First-principles data

With a mean-field microkinetic model on r²SCAN+rVV10//rev-vdW-DF2 (worse than guessing on published processes), we obtain for thermal ALD of Ru on Ru(0001) using Ru(Me-amd)2(CO)2 and O2 (doses: 10 Pa for 2 s then 100 Pa for 10 s, with 5 s purges, Me-amd: N,N'-dimethylacetamidinate) (remark: this model missed its lab check; the model has no sink for the precursor's carbon, so any that stays limits growth; no growth of Ru, with solid RuO2 favoured; that may be false, as this functional puts deposition too far uphill) a net growth per cycle (GPC) of Ru at 100 °C of 0.00 atoms/nm².

With RPBE//rev-vdW-DF2, we obtain for the reaction Ir(MeCp)(chd)* → Ir(chd)* + (MeCp)* on Ir(111) precovered with 3.7 NH per nm² (1.61 nm² cell, chd: 1,3-cyclohexadiene) (remark: the search may have missed a lower arrangement of the layer; the clean surface's value is doubtful; DFT didn't follow the whole path; it binds differently on the clean surface) a transition-state energy relative to that on the clean surface, both referenced to the gas phase of 0.54 eV.

With r²SCAN+rVV10, we obtain for SiH3(NMe2) adsorbed on bare NiAl(110) (molecular adsorbate, areal density 1.08 nm⁻²) a total Bader charge summed over the adsorbate atoms, net of nuclear charge of -0.39 e and a Φ(with adsorbate) − Φ(without adsorbate) of -1.13 eV.

With r²SCAN+rVV10//rev-vdW-DF2, we obtain for the cyclo[CH(SiCl3)CHCHCHCH] ring adsorbed on Si-terminated IrSi(011) (b < a < c setting) (remark: the same calculation in rev-vdW-DF2 missed its lab check) an adsorption energy E_ads (negative = bound) of -2.22 eV and a ΔE_form (ref. HCl(g), SiH4(g), CH4(g), H2(g)) of 1.86 eV.